{"compound": "gas-phase reaction Rh(CH2CHCH2)3 → Rh(CH2CHCH2) + CH2CHCH2CH2CHCH2", "method": "r²SCAN+rVV10//PBE0-D3(BJ)", "remark": "not checked against measurements", "enthalpy change for the reaction at 298 K [kJ/mol]": 260.4}